Simulation summary

NbTa2Mo (space group F-43m) / HSE06 (remark: without LO-TO splitting) / top optical phonon: 217 cm-1
TaSi (space group No. 62), [001] axis strained uniaxially by +1% / PBEsol / lowest optical phonon at the zone centre (negative if imaginary): 95.96 cm⁻¹
ZnTiF₆ (space group No. 225) / r2SCAN / lattice constant a: 7.756 Å / density: 3.235 g/cm³ / mean distance to the nearest neighbour: 1.886 Å
Cd4ZnSTe4 (space group R3m) / PBEsol / mean electron mass: 0.06 m_e